{"formula": "PuGe2", "sg": "P6/mmm", "xc": "WC+SOC", "remark": "not the ground state", "electronic DOS in a window of about ±0.2 eV centered on the Fermi energy [states/eV per atom]": 1.869, "mean carrier speed at the Fermi energy [10⁵ m/s]": 1.192, "largest on-site spin moment [Bohr magnetons]": 4.486}
{"formula": "MgCd₂Zn₂O₅", "sg": "P1", "case": "P1 atomic arrangement", "xc": "DFT-PBEsol", "energy relative to the Imm2 ordering [meV per atom]": 3.502}